DFT results

With r²SCAN, we obtain for V₂CSe₂ [#166] (remark: The state that began with all its spins parallel has lost its moments, and lies 0.8 meV per spin above this order in r2SCAN+rVV10, which is far less than parallel spins do in the model. So its spins don't follow the model, and none of these values can be relied on) a mean spins by Hirshfeld partitioning (V) of 0.25 μB.
Calculations on MgV₅Ru₆ [#71] with r²SCAN yield a spin wave stiffness of 1320 meV Å² and an exchange stiffness of 6.7 pJ/m.
With r²SCAN, we obtain for iridium-193 Mössbauer spectra of NiIrGe₂ [#31] a quadrupole splitting (Ir) of 2.23 mm/s, a field gradient Vzz (Ir) of 14.4 ×10²¹ V/m² and a field gradient's asymmetry (Ir) of 0.08.
Calculations on Zr₂PtAl₃ [#166] with r²SCAN yield a lowest plasmon of 16.46 eV and a width of hyperbolic range of 0.00 eV.
With r²SCAN+U, we obtain for Co2P2O7 [P21/c] (at 300 K) a median free path (heat carriers) of 3.6 nm and a median lifetime (heat carriers) of 1.2 ps.
Calculations on Sm3DyN4 [Pm-3m] with r²SCAN yield a formation energy of -1.79 eV per atom.
Calculations on MnTi₂SbO₈ [#65] with r²SCAN with spin–orbit coupling yield an orbital moments (spins along [1 −0.03 0], Mn) of -0.004 μB.
With r²SCAN with spin–orbit coupling, we obtain for CoRu2Ga3 [P4/mmm] a magnetic anisotropy constant of 0.091 MJ/m³ and a magnetic anisotropy energy of 0.044 meV per magnetic atom.
With r²SCAN+rVV10, we obtain for the ScPd₃(111)/SiO₂(101) [I4̄2d] interface (remark: this method failed a lab check: work of separation) a work of separation of 1.30 J/m².
With r²SCAN, we obtain for Ta2AuZn [Cmm2] a field gradient Vzz (Au) of -7.85 ×10²¹ V/m², a field gradient's asymmetry (Au) of 0.95, a quadrupole coupling size (Au) of 104 MHz and a highest NQR line (Au) of 59.2 MHz.
With r²SCAN+rVV10, we obtain for Cu2ZnSnTe2Se2 [C2] a rms displacement at 298 K (Sn, a) of 0.102 Å, a rms displacement at 298 K (Sn, b) of 0.104 Å, a rms displacement at 298 K (Sn, c) of 0.104 Å, a rms displacement at 298 K (Te, a) of 0.104 Å, a rms displacement at 298 K (Te, b) of 0.105 Å and a rms displacement at 298 K (Te, c) of 0.106 Å.
Calculations on MoCr₂Si [#131] with r²SCAN with spin–orbit coupling yield a magnetic anisotropy constant of 0.29 MJ/m³ and a magnetic anisotropy energy of 0.047 meV per magnetic atom.
Calculations on CsHgAsS3 [P21/c] with r²SCAN+rVV10 yield a quadrupole coupling size (Hg) of 245 MHz and a highest NQR line (Hg) of 134 MHz.
With r²SCAN, we obtain for the 193Ir Mössbauer spectrum of Mg3IrAl3Si2 [P-62m] a quadrupole splitting (Ir) of 1.20 mm/s, a field gradient Vzz (Ir) of 7.76 ×10²¹ V/m² and a field gradient's asymmetry (Ir) of 0.00.
With r²SCAN with spin–orbit coupling, we obtain for MgCoNi [#74] a magnetic anisotropy constant of 0.82 MJ/m³, a magnetic anisotropy energy of 0.10 meV per magnetic atom, a magnetic anisotropy field of 3.4 T, a magnetic hardness parameter of 1.66 and a bound on the energy product of 75 kJ/m³.
With r²SCAN+U, we obtain for Sr₂CoNbO₆ [#225] (T/K = 600) a frequency below which heat is carried (50%) of 135 cm-1 and a frequency below which heat is carried (90%) of 389 cm-1.